Calculated properties

Zn2SnO4 [P4122], Se on O's site, on the 8d site with 3 Zn + 1 Sn neighbours at a mean 2.04 Å
functional: G0W0@r2SCAN + r2SCAN relaxation energies
remark: an unsure finite-size correction; the host's gap may be too narrow; not converged with the cell's size; not checked against measurements
transition level ε(+4/+2) measured from the VBM: 0.80 eV

isolated antimony adatom on an unsupported 2H-MoS2 monolayer
functional: dielectric-dependent range-separated hybrid r2SCAN
remark: a charge is only barely stable; such values missed their lab check
transition level ε(0/-1) measured from the VBM: 2.61 eV
transition level ε(0/-1) measured down from the CBM: 0.14 eV
ε(0/-1) − E_vac: -4.05 eV

cristobalite-like germanium diselenide [#122], substitutional Pt on the Ge site
functional: r2SCAN+rVV10 with HSE06 band edges
remark: spin-orbit coupling matters here, and is left out; less sure for a partly filled d or f shell; a charge may not be stable; an unsure finite-size correction
transition level ε(-3/-4) measured from the VBM: 2.34 eV
transition level ε(-3/-4) measured down from the CBM: 0.04 eV

InAlP2 [P-4m2], W on Al's site
functional: DD-RSH-CAM
remark: spin-orbit coupling matters here, and is left out; less sure for a partly filled d or f shell
transition level ε(+1/0) measured from the VBM: 1.38 eV
transition level ε(+1/0) measured down from the CBM: 1.00 eV
transition level ε(0/-1) measured from the VBM: 1.92 eV
transition level ε(0/-1) measured down from the CBM: 0.46 eV

cubic ordered AlSb0.75As0.25 [#215], substitutional Zr on the Al site, alloy with ordered site occupancies
functional: HSE06
remark: spin-orbit coupling matters here, and is left out; less sure for a partly filled d or f shell; this method missed its lab check
transition level ε(+1/0) measured from the VBM: 0.85 eV
transition level ε(+1/0) measured down from the CBM: 0.57 eV

cadmium telluride (CdTe), substitutional Zr on the Cd site, total spin moment of 0 μB in the +2 charge state and 1 μB in the +1 charge state
functional: HSE06
transition level ε(+2/+1) measured from the VBM: 0.85 eV
transition level ε(+2/+1) measured down from the CBM: 0.66 eV

Mg3CdTe4 [P-43m], O on Te's site, an ordered alloy
functional: r2SCAN+rVV10 with HSE06 band edges + a polaron self-interaction correction
remark: spin-orbit coupling matters here, and is left out; may be too deep; a charge may not be stable; the host's gap may be too narrow
transition level ε(+1/0) measured from the VBM: 0.08 eV
transition level ε(+1/0) measured down from the CBM: 2.67 eV

tetragonal germanium dioxide, substitutional Y on the Ge site, total spin moment of 2 μB in the +1 charge state and 1 μB in the 0 charge state
functional: DD-r2SCAN
transition level ε(+1/0) measured from the VBM: 0.80 eV
transition level ε(+1/0) measured down from the CBM: 4.20 eV

ordered Hf0.5Zr0.5O2 [#7], substitutional Sb on the Hf site, total spin moment of 1 μB in the -4 charge state and 0 μB in the -5 charge state
functional: HISS
remark: one charge is never the lowest (negative U); the same atoms are lower as another defect; an unsure charge correction; this method missed its lab check
transition level ε(-4/-5) measured from the VBM: 5.48 eV
transition level ε(-4/-5) measured down from the CBM: 1.01 eV

rhombohedral BaTiO3 [R3m], Cd on Ti's site
functional: HSE06
remark: the host's gap is unsure
transition level ε(0/-2) measured from the VBM: 0.93 eV
transition level ε(0/-2) measured down from the CBM: 3.23 eV

monoclinic HfO2 [P21/c], In on Hf's site next to In on Hf's site, in its lowest form at each charge
functional: DD-r2SCAN
remark: the pair may not be bound; its two charges lie on unlike sites or axes; not checked against measurements
transition level ε(0/-2) measured from the VBM: 1.65 eV
rate of change with pressure of ET − EV for the (0/-2) level: 8 meV/GPa
pressure coefficient of the depth of the (0/-2) charge transition level below the conduction band edge: 0 meV/GPa

Sb-for-Bi substitution in a freestanding monolayer of BiOCl
functional: r2SCAN+rVV10
remark: one charge is never the lowest in HSE06 (negative U); such values missed their lab check
transition level ε(+2/+1) measured from the VBM: 0.84 eV
transition level ε(+2/+1) measured down from the CBM: 2.36 eV
ε(+2/+1) − E_vac: -6.88 eV
transition level ε(+1/0) measured from the VBM: 0.39 eV
transition level ε(+1/0) measured down from the CBM: 2.80 eV
ε(+1/0) − E_vac: -7.32 eV

monoclinic IGZO (InGaZnO4) [#10], pair made of interstitial F and substitutional Hf on the In site, ordered-cation cell, In site, coordination number 6 (O), d_avg = 2.19 Å, M = 0 μB (q = +2), M = 1 μB (q = +1)
functional: r2SCAN
remark: the same atoms are lower as another defect; one charge would lose its carrier to a band; this method missed its lab check
transition level ε(+2/+1) measured from the VBM: -0.85 eV
transition level ε(+2/+1) measured down from the CBM: 2.64 eV

Bi3SbTe6 [R-3m], I on Te's site, an ordered alloy, on the 3a site with 6 Bi neighbours at a mean 3.26 Å
functional: DD-RSH-CAM + a hydrogenic model with r2SCAN's band mass
remark: spin-orbit coupling matters here, and is left out; this method missed its lab check
transition level ε(+1/0) measured from the VBM: 0.56 eV
transition level ε(+1/0) measured down from the CBM: 0.00 eV

quartz (silica) [#154], pair made of interstitial H and substitutional Zr on the Si site, spin magnetic moments of 1 and 0 μB in charge states 0 and -1, respectively, metastable in charge state -1
functional: DD-r2SCAN
remark: one charge is never the lowest (negative U)
transition level ε(0/-1) measured from the VBM: 7.46 eV
transition level ε(0/-1) measured down from the CBM: 3.12 eV

magnesium oxide (MgO), substitutional Re on the Mg site, ground-state structure at each charge state q
functional: DD-r2SCAN
remark: not checked against measurements
transition level ε(+1/0) measured from the VBM: 5.79 eV
rate of change with pressure of ET − EV for the (+1/0) level: 0 meV/GPa
pressure coefficient of the depth of the (+1/0) charge transition level below the conduction band edge: 65 meV/GPa

bromellite (beryllium oxide), substitutional Ca on the Be site
functional: DD-RSH-CAM
remark: the carriers may be the host's own; the host's gap may be too wide
transition level ε(+1/0) measured from the VBM: 1.62 eV
transition level ε(+1/0) measured down from the CBM: 10.05 eV
transition level ε(0/-2) measured from the VBM: 10.38 eV
transition level ε(0/-2) measured down from the CBM: 1.28 eV

cubic ordered Ga0.75Al0.25P [#215], substitutional Pt on the Al site, alloy with ordered site occupancies
functional: r2SCAN with HSE06 band edges
remark: spin-orbit coupling matters here, and is left out; less sure for a partly filled d or f shell; a charge may not be stable
transition level ε(+2/+1) measured from the VBM: 0.07 eV
transition level ε(+2/+1) measured down from the CBM: 2.21 eV
transition level ε(-2/-3) measured from the VBM: 2.17 eV
transition level ε(-2/-3) measured down from the CBM: 0.11 eV

beta-gallium oxide [#12], pair made of substitutional Fe on the Ga site and substitutional C on the O site, ground-state structure at each charge state q
functional: r2SCAN
remark: the pair may not be bound; not checked against measurements
transition level ε(+1/0) measured from the VBM: 2.08 eV
rate of change with pressure of ET − EV for the (+1/0) level: 13 meV/GPa
pressure coefficient of the depth of the (+1/0) charge transition level below the conduction band edge: 32 meV/GPa

hafnon (hafnium silicate), substitutional Re on the Hf site
functional: r2SCAN with HSE06 band edges
remark: spin-orbit coupling matters here, and is left out; less sure for a partly filled d or f shell; the host's gap may be too narrow
transition level ε(0/-1) measured from the VBM: 4.58 eV
transition level ε(0/-1) measured down from the CBM: 2.66 eV
transition level ε(-1/-2) measured from the VBM: 6.04 eV
transition level ε(-1/-2) measured down from the CBM: 1.20 eV

beta-silicon nitride, pair made of a Si-on-N antisite and substitutional Mg on the Si site, N sublattice position coordinated by 3 Si atoms, mean separation 1.74 Å, total spin magnetization 0 μB (charge state +3), 1 μB (charge state +2)
functional: r2SCAN
remark: it has rearranged away from the named sites; this method missed its lab check
transition level ε(+3/+2) measured from the VBM: 1.80 eV
transition level ε(+3/+2) measured down from the CBM: 3.19 eV

Pt interstitial in a-Al2O3, average of the lowest-energy sites of the cells
functional: r2SCAN+rVV10 on r2SCAN geometries
remark: not checked against measurements; a learned potential made the glass; inside a band
transition level ε(+3/+2) measured from the VBM: -0.19 eV

cubic ordered Mg0.125Zn0.875Se [#216], substitutional Ru on the Mg site, alloy with ordered site occupancies
functional: G0W0@r2SCAN + r2SCAN relaxation energies
remark: less sure for a partly filled d or f shell; the host's gap may be too narrow; not converged with the cell's size; not checked against measurements
transition level ε(+2/+1) measured from the VBM: 0.88 eV

rhombohedral Sb2Te3 [R-3m], interstitial Fe
functional: r2SCAN+rVV10 with HSE06 band edges
remark: an unsure finite-size correction; a lower state may be missing; spin-orbit coupling matters here, and is left out; less sure for a partly filled d or f shell; this method missed its lab check
transition level ε(+1/0) measured from the VBM: 0.36 eV
transition level ε(+1/0) measured down from the CBM: 0.08 eV

interstitial manganese within the layer of free-standing single-layer 2H-MoSe2
functional: HSE06
remark: the same atoms are lower as another defect; such values missed their lab check
transition level ε(+1/0) measured from the VBM: 0.61 eV
transition level ε(+1/0) measured down from the CBM: 1.37 eV
ε(+1/0) − E_vac: -5.11 eV
transition level ε(0/-1) measured from the VBM: 1.66 eV
transition level ε(0/-1) measured down from the CBM: 0.32 eV
ε(0/-1) − E_vac: -4.06 eV

yttrium aluminum garnet (YAG), substitutional Nb on the Al site, site 16a, first coordination shell 6 × O, average site–O distance 1.92 Å
functional: HSE06
remark: less sure for a partly filled d or f shell; a charge may not be stable; the carriers may be the host's own; the host's gap may be too narrow
transition level ε(-1/-2) measured from the VBM: 6.21 eV
transition level ε(-1/-2) measured down from the CBM: 0.07 eV

2H-MoTe2 [P63/mmc], Na on Mo's site
functional: G0W0@r2SCAN + r2SCAN+rVV10 relaxation energies
remark: a charge may not be stable; not converged with the cell's size; not checked against measurements
transition level ε(+1/0) measured from the VBM: 0.00 eV

Sb on Hf's site in free-standing monolayer 1T-HfS2
functional: rev-vdW-DF2
remark: such values missed their lab check
transition level ε(+1/0) measured from the VBM: 0.09 eV
transition level ε(+1/0) measured down from the CBM: 1.13 eV
ε(+1/0) − E_vac: -6.43 eV
transition level ε(0/-1) measured from the VBM: 0.36 eV
transition level ε(0/-1) measured down from the CBM: 0.86 eV
ε(0/-1) − E_vac: -6.16 eV

magnesium aluminate spinel, substitutional W on the Al site
functional: DD-RSH-CAM
remark: spin-orbit coupling matters here, and is left out; less sure for a partly filled d or f shell; the host's gap may be too wide
transition level ε(0/-1) measured from the VBM: 8.30 eV
transition level ε(0/-1) measured down from the CBM: 0.94 eV

MgZn3Se4 [P-43m], N on Se's site, an ordered alloy
functional: DD-RSH-CAM
remark: a lower state may be missing; this method missed its lab check
transition level ε(0/-1) measured from the VBM: 0.64 eV
transition level ε(0/-1) measured down from the CBM: 2.73 eV

cubic boron arsenide [#216], substitutional Fe on the B site, total spin moment of 5 μB in the 0 charge state and 4 μB in the -1 charge state
functional: HSE06
remark: the spin is unsure
transition level ε(0/-1) measured from the VBM: 0.55 eV
transition level ε(0/-1) measured down from the CBM: 1.28 eV

stibnite antimony trisulfide, substitutional Au on the Sb site, 4c Wyckoff site, 6 S neighbors, mean distance 2.84 Å
functional: HSE06
remark: spin-orbit coupling matters here, and is left out; less sure for a partly filled d or f shell
transition level ε(+2/0) measured from the VBM: 0.34 eV
transition level ε(+2/0) measured down from the CBM: 1.49 eV
transition level ε(0/-2) measured from the VBM: 0.77 eV
transition level ε(0/-2) measured down from the CBM: 1.07 eV